With LAK, we obtain for Ca2Au3As4 [P4mm, #99] a DOS near E_F (about ±0.2 eV) of 0.406 states/eV per atom.
With revTPSS, we obtain for VRe [Pm-3m, #221] a DOS near E_F (about ±0.2 eV) of 0.471 states/eV per atom, an average electron speed at the Fermi level of 5.190 10⁵ m/s and a total energy with respect to the Imma structure of -32.91 meV atom⁻¹.
Calculations on La2Zn5Al3 [P-4m2, #115] (at 4.5 GPa) with SOGGA (remark: doubtful) yield a DOS near E_F (about ±0.2 eV) of 0.379 states/eV per atom.
With rVV10+U, we obtain for Y2ZnSi [P4/mmm, #123] (remark: doubtful) a DOS near E_F (about ±0.2 eV) of 0.470 states/eV per atom.
Calculations on Cu2InGa4 [C2/m] (-1.5% biaxial strain in the (100) plane) with DFT-r2SCAN yield a DOS near E_F (about ±0.2 eV) of 0.312 states/eV per atom and a mean in-plane stress σ_∥ (positive = tensile) of -1.762 GPa.
With DFT-HSE06, we obtain for Y5BSe4 [I4/m, #87] a DOS near E_F (about ±0.2 eV) of 0.278 states/eV per atom.
With DFT-r2SCAN, we obtain for CuSnSb2 [I-42d] (-0.75% biaxial strain in the (001) plane) a DOS near E_F (about ±0.2 eV) of 0.510 states/eV per atom, a strain energy of 0.421 meV atom⁻¹ and a mean in-plane stress σ_∥ (positive = tensile) of -0.287 GPa.
With revTPSS, we obtain for CoNi5Al [I4mm, #107] a DOS near E_F (about ±0.2 eV) of 1.147 states/eV per atom, a near-E_F spin polarization of -66.08 % and a maximum local spin moment of 1.777 μ_B.